DFT results

GFN1-xTB (tight binding) gives GeSi2 in P-3m1 (+3% biaxial strain in the (0001) plane) an E_strain of 19.52 meV/atom and an average in-plane stress (tensile positive) of 4.268 GPa. PET-OMAD-S (machine-learned potential) predicts that K2SnNbO6 in Fm-3m, no. 225 has an atomic volume of 13.2 Å³/atom. r2SCAN gives Ga2AlP2Sb in P3m1, no. 156 an a-axis length of 4.019 angstrom, a lattice constant c of 9.864 angstrom, a density ρ of 4.214 g/cm^3, a mean nearest-neighbour (NN) spacing of 2.407 angstrom, a shortest Ga–neighbor distance in the first coordination shell of 2.359 angstrom and a maximum distance from Ga to its first-shell neighbors of 2.642 angstrom. HSE06 gives Al5As4Sb in I-4m2, no. 119 a calculated Eg^dir of 1.841 eV.